Task: estimate the derived from perturbation theory for the dielectric response (r2SCAN) result for PdOsAs2Se2 (P21).
Answer: mean Born charge of Pd -1.71 e and largest principal refractive index 5.45

Q: What does DFT (r2SCAN) give for LuOI (P4/nmm)?
A: The density-of-states mass of the electrons is 4.73 mₑ, the electron mass in the lightest direction is 1.54 mₑ, the electron mass in the heaviest direction is 5.14 mₑ, the electrons' distance to the next band at their edge is 0.00 eV, the density-of-states mass of the holes is 3.68 mₑ and the hole mass in the lightest direction is 0.47 mₑ.

Task: estimate the DFT (r2SCAN) result for CsSrAsO4 (Cmcm).
Answer: formation energy -2.20 eV per atom

Q: What does DFT (r2SCAN) give for Sr8TiSn3O16 (Immm)?
A: The density is 5.56 g/cm³, the energy above competing phases is 7 meV/atom and the cohesive energy is 5.46 eV/atom.

Q: What does r2SCAN+D4 give for 1T-PtSe2 (P-3m1)?
A: The exfoliation energy is 19.6 meV/Å² and the exfoliation energy without the dispersion term is 3.6 meV/Å².

Q: What does DFT (r2SCAN) give for Mo2P3 (P-6m2)?
A: The formation energy is -0.61 eV per atom.

Task: estimate the DFT (r2SCAN) result for DyGaO3 (P63cm).
Answer: static dielectric constant 12.3

Task: estimate the r2SCAN+rVV10 result for Tl5Se2I (I4/mcm).
Answer: formation energy -0.51 eV per atom
Experiment gives it a formation enthalpy of -345.3 kJ/mol (298 K, EMF).

Q: What does r2SCAN, of the electrons alone, at long wavelengths give for TlReO4 (P21)?
A: The refractive index is 1.820 and the birefringence is 0.010.

Q: What does a learned potential, quasi-harmonic to first order, on a structure that the potential relaxed and DFT didn't give for Cu2S (P43212)?
A: The mean linear thermal expansion at 300 K by a learned potential is 20.2 10⁻⁶/K, the mean Grüneisen parameter at 300 K by a learned potential is 2.18, the thermal pressure coefficient at 300 K by a learned potential is 5.68 MPa/K, the thermal expansion along a at 300 K by a learned potential is -8.6 10⁻⁶/K, the thermal expansion along b at 300 K by a learned potential is -8.6 10⁻⁶/K and the thermal expansion along c at 300 K by a learned potential is 77.9 10⁻⁶/K.

Task: estimate the hybrid DFT (HSE06) result for zinc-blende HgSe (F-43m).
Answer: theoretical band gap 0.00 eV
In experiments on it, the band gap is 0.0 eV (zero-gap material).

Task: estimate the r2SCAN+rVV10 result for CsCu3S2 (P-3m1).
Answer: density 4.10 g/cm³, energy above competing phases 14 meV/atom and cohesive energy 3.80 eV/atom

Q: What does Boltzmann equation in PET-MAD, on a structure that the potential relaxed and DFT didn't give for Ba2CuPO (P63/mmc) (temperature: 300)?
A: The share of the lattice thermal conductivity that is tunnelling between modes at 300 K by the Boltzmann equation in a learned potential is 8 %, the share of the heat-carrying phonons' scattering that is by four-phonon collisions at 300 K by the Boltzmann equation in a learned potential is 12 % and the free path beyond which half of the heat is carried at 300 K by the Boltzmann equation in a learned potential is 16.3 nm.

Task: estimate the DFT (r2SCAN) result for LiMgH3 (R3c).
Answer: largest coupling of a longitudinal thickness vibration 0.4 %, largest longitudinal piezoelectric strain coefficient 1.6 pC/N, largest longitudinal piezoelectric stress coefficient 0.19 C/m², largest transverse coefficient e31,f of a clamped film 0.20 C/m², largest longitudinal piezoelectric voltage coefficient 17.1 mV m/N and largest harvesting figure e31,f²/ε 0.4 GPa

Q: What does hybrid DFT (HSE06) give for RbIBr2 (Pnma)?
A: The theoretical band gap is 3.02 eV.

Task: estimate the r2SCAN+rVV10 result for AuTe2Cl (Cmcm).
Answer: theoretical band gap 0.11 eV

Task: estimate the DFT (r2SCAN) result for CsRb(N3)Br (P4/nmm).
Answer: density 3.53 g/cm³, energy above competing phases 16 meV/atom and cohesive energy 3.64 eV/atom

Q: What does hybrid DFT (HSE06) give for CsNbCl6 (R-3)?
A: The theoretical least direct gap is 3.43 eV.

Task: estimate the DFT (r2SCAN) result for BaPd2Ge2 (I4/mmm).
Answer: mean absorption of a small sphere in water from 700 to 1350 nm 7.6 μm² per μm³ and mean absorption of a small sphere in water from 400 to 700 nm 30.8 μm² per μm³

Q: What does PET-OMat, harmonic, on a structure that the potential relaxed and DFT didn't give for GdMgOsH6 (F-43m) (element: H)?
A: The lowest optical phonon at Γ (negative if imaginary) by a learned potential is -124 cm⁻¹, the highest phonon at Γ without the LO shift by a learned potential is 1979 cm⁻¹, the lowest phonon among the waves that double the cell (negative if imaginary) by a learned potential is -122 cm⁻¹, the most imaginary phonon (negative, or 0 if there is none) by a learned potential is -124 cm⁻¹ and the top of the phonon spectrum by a learned potential is 1979 cm⁻¹.

Q: What does hybrid DFT (HSE06) give for elpasolite Rb2NaBiF6 (remark: without LO-TO splitting)?
A: The highest zone-center phonon is 474 cm⁻¹.

Q: What does PBEsol, harmonic give for UCo2B2 (I4/mmm)?
A: The lowest optical phonon at Γ (negative if imaginary) by PBEsol is 167 cm⁻¹, the highest phonon at Γ without the LO shift by PBEsol is 538 cm⁻¹, the lowest phonon among the waves that double the cell (negative if imaginary) by PBEsol is 94 cm⁻¹, the most imaginary phonon (negative, or 0 if there is none) by PBEsol is 0 cm⁻¹, the top of the phonon spectrum by PBEsol is 555 cm⁻¹ and the mean phonon frequency by PBEsol is 304 cm⁻¹.

Task: estimate the hybrid DFT (HSE06) result for LiNbWO6 (R3).
Answer: electronic permittivity 4.66, lowest optical vibration at Γ 123 cm⁻¹ and highest vibration at Γ, with the longitudinal shift 1007 cm⁻¹

Q: What does DFT (PBE) give for In2TeSe2 (Cm)?
A: The electron mass in the lightest direction is 0.11 mₑ, the electron mass in the heaviest direction is 0.16 mₑ, the density-of-states mass of the electrons is 0.12 mₑ, the electrons' distance to the next band at their edge is 1.44 eV, the electrons' least distance to the next band, among the states near their edge is 1.34 eV and the hole mass in the lightest direction is 1.02 mₑ.